Calculated properties

Formula & Space group & Functional & Calculated band-gap energy [eV] \\
\hline
AlIn$_{2}$Pd$_{4}$La & R$\bar{3}$m & DFT (r2SCAN) & 0.00 \\
Fr2NaGdI6 & Fm-3m & hybrid DFT (HSE06) & 3.96 \\
K3RuO5 & P3121 & hybrid DFT (HSE06) & 1.79 \\
U$_{3}$YBa$_{4}$O$_{12}$ & C2/m & hybrid DFT (HSE06) & 2.09 \\